r2SCAN gives the (110) surface plane of tetragonal YNi4As2 (yttrium nickel arsenide) [P4_2/mnm, no. 136] (treated as non-magnetic) a surface energy σ of 1.52 J/m^2.

r²SCAN+rVV10 predicts that the (102) surface plane of tetragonal LiZn2InSe4 (lithium zinc indium selenide) [I-42m, no. 121] has a surface energy σ of 0.57 J/m^2.

r2SCAN predicts that the (11-1) surface of Ag2HgSiSeS3 [Cm] (remark: perhaps lowered by a distortion) has a surface energy σ of 0.32 J/m^2.

r2SCAN predicts that the (10-10) surface of Re2C [P63/mmc] has a surface energy σ of 3.84 J/m^2.

r2SCAN predicts that the (40-1) surface plane of monoclinic Ni4Au2Si7 (nickel gold silicide) [C2/m, no. 12] (treated as non-magnetic) has a surface energy σ of 1.35 J/m^2.

r2SCAN predicts that the (103) surface of Ag2MgGeS4 [P-42m] (remark: perhaps lowered by a distortion) has a surface energy σ of 0.49 J/m^2.

r2SCAN predicts that the (001) surface plane of tetragonal Ti2Ge (titanium germanide) [I4/mcm, no. 140] has a surface energy σ of 2.11 J/m^2.

r2SCAN predicts that the (001) surface plane of tetragonal PrTiGe (praseodymium titanium germanide) [P4/nmm, no. 129] has a surface energy σ of 0.56 J/m^2.

r2SCAN predicts that the (011) surface plane of monoclinic Rh4SiAs3 [Pm, no. 6] has a surface energy σ of 1.08 J/m^2.

r2SCAN gives the (10-10) surface of Li2PbF6 [P-31m] a surface energy σ of 0.37 J/m^2.

r²SCAN+rVV10 predicts that the (100) surface plane of tetragonal ZrHf2GeO8 [I-42m, no. 121] has a surface energy σ of 1.92 J/m^2.

r2SCAN predicts that the (0001) surface of PbAl2O(BO3)2 [R32] has a surface energy σ of 0.42 J/m^2.

PBEsol predicts that the (111) surface plane of orthorhombic TiSnSb (titanium tin antimonide) [Fddd, no. 70] has a surface energy σ of 1.12 J/m^2.

r²SCAN+rVV10 predicts that the (203) surface plane of monoclinic C22F14 [C2/m, no. 12] has a surface energy σ of 0.12 J/m^2.

r2SCAN gives the (60-1) surface plane of monoclinic VO2 (vanadium oxide) [C2, no. 5] a surface energy σ of 0.89 J/m^2.

r2SCAN predicts that the (001) surface plane of tetragonal Sr3MnTiO7 (strontium manganese titanium oxide) [I4mm, no. 107] has a surface energy σ of 0.69 J/m^2.

r²SCAN+rVV10 gives the (13-1) surface plane of monoclinic Cu6I5Br [Cm, no. 8] a surface energy σ of 0.25 J/m^2.

r2SCAN gives the (10-11) surface plane of trigonal Bi2Ba3TeO9 [P-3c1, no. 165] (remark: perhaps lowered by a distortion) a surface energy σ of 0.65 J/m^2.

r2SCAN predicts that the (0001) surface plane of rhombohedral PbMgO3 (lead magnesium oxide) [R3c, no. 161] (remark: may be polar) has a surface energy σ of 1.52 J/m^2.

r2SCAN gives the (110) surface plane of chalcopyrite SnBeAs2 [I-42d, no. 122] a surface energy σ of 0.83 J/m^2.

r2SCAN predicts that the (100) surface plane of orthorhombic Sr3MgO4 (strontium magnesium oxide) [Amm2, no. 38] has a surface energy σ of 0.48 J/m^2.

r2SCAN predicts that the (10-14) surface plane of rhombohedral RbIrS2 (rubidium iridium sulfide) [R-3m, no. 166] has a surface energy σ of 0.50 J/m^2.

r2SCAN predicts that the (01-12) surface plane of rhombohedral Al2CO [R-3m, no. 166] has a surface energy σ of 1.63 J/m^2.

r2SCAN predicts that the (110) surface plane of monoclinic V-Pt compound V5Pt [C2/m, no. 12] has a surface energy σ of 2.76 J/m^2.